First-principles data

K₂MgCdP₂ (space group P-4m2, #115) by r2SCAN -> density ρ 3.033 g/cc, average nearest-neighbour interatomic distance 2.910 Å, lattice parameter along the a axis 4.441 Å, lattice constant c 7.685 Å, average distance from the P site to its 4 nearest neighbors 2.675 Å
half-Heusler HfPdSn (space group F-43m), +2.4% biaxial strain in the (111) plane by HSE06 -> calculated band-gap energy 0.3 eV